DFT results

## N2H4(ads) → 2 NH2(ads) on Ru(0001) with 11.8 preadsorbed O atoms per nm², surface cell area 1.02 nm²
harmonic transition-state theory on RPBE//rev-vdW-DF2 results
remark: the layer rearranges into a higher form than its reference, and a lower one may exist
log10 of the forward rate constant in s⁻¹ (200 °C): 0.8
log10 of the forward rate constant in s⁻¹ (300 °C): 2.8
log10 of the forward rate constant in s⁻¹ (400 °C): 4.3
log10 of the backward rate constant in s⁻¹ (300 °C, per site at unit coverages): -1.2

## reaction Mo(C6H6)* + O* → Mo* + cyclo[CH(O)CHCHCHCHCH]* on Mo(110)
harmonic transition-state theory on optB88-vdW//rev-vdW-DF2 results
remark: the same calculation in rev-vdW-DF2 missed its lab check on barriers; only an estimate, as no saddle converged
log10 of the forward rate constant in s⁻¹ (200 °C, per site at unit coverages): -8.3
log10 of the forward rate constant in s⁻¹ (300 °C, per site at unit coverages): -4.7
log10 of the forward rate constant in s⁻¹ (400 °C, per site at unit coverages): -2.1
log10 of the backward rate constant in s⁻¹ (300 °C, per site at unit coverages): 12.3